Crystal  Space group  Method  Remark  Formation enthalpy [eV/atom]
Ta2Sc4BC3  P1, triclinic  GGA-PBEsol  -  -0.55
Rh3Cu5  Cmmm  GGA-PBEsol  -  0.11
Y3Sc3C2  C2  LDA  doubtful: it includes the strain energy of another functional's geometry  -0.21
rubidium palladium hydride (Rb2PdH4)  P42/mnm, tetragonal  GGA-PBEsol  -  -0.31
thallium(I) astatide  Fm-3m, cubic  r²SCAN  -  -0.84
Sn2HgZnCu4Se6Te2  Cm, monoclinic  GGA-PBEsol  -  -0.25
CoNi3Cu2  P4mm  LDA  doubtful: it includes the strain energy of another functional's geometry  0.07
MgCd2HgTe4  I-4  SCAN+rVV10  -  -0.49
iridium tin sulfide (IrSnS4)  C2/m, monoclinic  HSE06+D3(BJ)  doubtful: it includes the strain energy of another functional's geometry  -0.50
V2CuGa  P21/m  r²SCAN  -  -0.12
Mg3La2Zn3 intermetallic  R3m, rhombohedral  WC  doubtful: it includes the strain energy of another functional's geometry  -0.21
magnesium tantalum selenide (MgTa2Se4)  Pnnm, orthorhombic  SOGGA  -  -0.93
TaAlSeS3  C2/m, monoclinic  r2SCAN+D3(BJ)  -  -1.08
copper bismuth oxide (CuBi3O6)  P2/m, monoclinic  vdW-DF2  doubtful: it includes the strain energy of another functional's geometry  -1.04
Mn2CoCu3Ni2 intermetallic  Fmmm, orthorhombic  BEEF-vdW  -  0.00
Fe2Co3Pd  P3m1  MS-B86bl  doubtful: it includes the strain energy of another functional's geometry  0.08